DFT results

[r²SCAN+rVV10] otherwise H-terminated Si(001)-2×1, band of the rock of GeH3 bonded to Ge (2 modes per cell) at the reacting site after the step GeH4(g) → GeH3* + H* (at the two atoms of one dimer (bare Ge and bare Ge)), computational cell 2.4 nm² in area (remark: the product may have lower forms): lower end of the band's harmonic frequency range = 452 cm-1, harmonic wave number of the uppermost mode in the band = 458 cm-1
[r²SCAN+rVV10] bare α-quartz SiO2(0001), closed by siloxane bridges, band of the symmetric C-H stretch of CH3 bonded to C (4 modes per cell) at the reacting site after the step Hf(NEtMe)4 → Hf(NEtMe)3* + NEtMe*, computational cell 1.4 nm² in area (remark: such values missed their lab check in r2SCAN+rVV10; the product may have lower forms): lower end of the band's harmonic frequency range = 3006 cm-1, harmonic wave number of the uppermost mode in the band = 3034 cm-1